Calculated properties

Formula, Space group, Method, Heat of formation [eV per atom]
Ba₂HgAs₂, Cmc2₁, DFT-HSE06, -1.05